Calculated properties

compound, system, functional, remark, result
amorphous In-Ga-O with In:Ga = 2:1, "Ga atom (bonded to 5 O; 2.50 Å from the defect) at interstitial H (charge -1; as a hydroxyl; nearest metals In at 2.5 Å, Ga at 2.5 Å, In at 2.6 Å, In at 2.6 Å and In at 2.9 Å)", r2SCAN, "such values missed their lab check; a learned potential made the glass; it may ionize in a larger cell; metals trap two of the electrons, and in HSE06 such forms are almost never as stable as charge +1; includes a lasting rearrangement of the glass", ⁷¹Ga quadrupolar coupling constant C_Q 20.2 MHz; asymmetry parameter η of the electric field gradient tensor 0.28
amorphous InGaZnO4 (a-InGaZnO4), "Ga atom (bonded to 4 O; 3.96 Å from the defect) at an O vacancy holding one H (charge -1; as H on metal; the missing O was bonded to 3 In and 1 Ga; nearest metals Ga at 1.5 Å, Zn at 1.9 Å, Ga at 2.2 Å, Zn at 3.2 Å and Ga at 3.3 Å)", LAK on r2SCAN geometries, "such values missed their lab check; a learned potential made the glass; metals trap two of the electrons, and in HSE06 such forms are almost never as stable as charge +1", ⁷¹Ga quadrupolar coupling constant C_Q -14.2 MHz